Calculated properties

Compound & Symmetry & Case & Method & Remark & Result \\
\hline
stannite-type Cu$_2$CdSnTe$_4$ & - & Ni$_{\mathrm{Cu}}$, 1 in 8 & HSE06 hybrid DFT & doubtful & M$_{tot}$ per cell 1 μB \\
SrGeV$_2$O$_8$ & P$\bar{3}$, No. 147 & v$_{\mathrm{V}}^{0}$, 36-atom cell & DFT (PBEsol) & - & M$_{tot}$ per cell 1 μB; maximum spin magnetic moment on a single atom 0.283 μB \\
Cu$_3$P$_2$O$_8$ & R3, No. 146 & H$_{\mathrm{i}}^{0}$, 26-atom cell & DFT (PBEsol) & not the ground state & M$_{tot}$ per cell 5 μB; maximum spin magnetic moment on a single atom 0.572 μB \\
GaAlS$_3$ & R32, No. 155 & Sb$_{\mathrm{S}}$ (site 1 of 2), 1 in 24 & AM05 & - & M$_{tot}$ per cell 0.985 μB; maximum spin magnetic moment on a single atom 0.205 μB \\
magnesium boronitride & P6$_3$/mmc, No. 194 & Au$_{\mathrm{B}}$, 1 in 6 & r2SCAN meta-GGA & - & M$_{tot}$ per cell 2 μB; maximum spin magnetic moment on a single atom 0.470 μB \\
Al$_6$C$_3$N$_2$ & R$\bar{3}$m & Al-site Bi (next to 3 C), site fraction 1/18 & DFT-LDA & - & M$_{tot}$ per cell 0.000 μB; maximum spin magnetic moment on a single atom 0.000 μB \\
MgAg2TiS4 & I-4 & Br substituting for S, 1 in 16 & TPSS & - & M$_{tot}$ per cell 1 μB; maximum spin magnetic moment on a single atom 0.772 μB \\
rutile tin(IV) oxide & P4$_2$/mnm, No. 136 & Au$_{\mathrm{Sn}}$, 12.5% Au & DFT (PBEsol) & doubtful & M$_{tot}$ per cell 0.469 μB; maximum spin magnetic moment on a single atom 0.185 μB \\
HgO & P3221 & As substituting for O, 1 in 12 & OFR2 & - & M$_{tot}$ per cell 1 μB; maximum spin magnetic moment on a single atom 0.268 μB \\
KAgRuCl$_6$ & P312, No. 149 & Se$_{\mathrm{Cl}}$, 16.7% Se & r2SCAN meta-GGA & - & M$_{tot}$ per cell 1 μB; maximum spin magnetic moment on a single atom 0.746 μB \\
LiH$_3$N$_3$C$_3$O$_3$Cl & R3m, No. 160 & Se$_{\mathrm{Cl}}$, 1 in 4 & optB88-vdW & - & M$_{tot}$ per cell 1 μB; maximum spin magnetic moment on a single atom 0.500 μB \\
Rb$_2$AgAuH$_6$ & I4/mmm, No. 139 & V$_{\mathrm{Ag}}^{0}$, 40-atom cell & r2SCAN meta-GGA & - & M$_{tot}$ per cell 1 μB; maximum spin magnetic moment on a single atom 0.142 μB \\